Formula, Space group, System, Method, Volume [Å³/atom]
orthorhombic Ni2AuCu, No. 65, -, WC, 12.5
monoclinic PtAu5, No. 12, under 12 GPa, BEEF-vdW, 16.8
tetragonal Pt2CuAl, No. 123, -, r2SCAN meta-GGA, 13.8
hexagonal CdZn2S3, No. 186, -, PET-OMat-S+D3(BJ) (machine-learned potential), 21.3
orthorhombic TaTiV2N4, No. 25, -, optPBE-vdW, 9.7
hexagonal NbW4VC6, No. 187, -, AM05, 10.2
tetragonal MgZr3Ti2, No. 123, -, r2SCAN meta-GGA, 21.3
orthorhombic BaZn, No. 63, -, r2SCAN meta-GGA, 34.9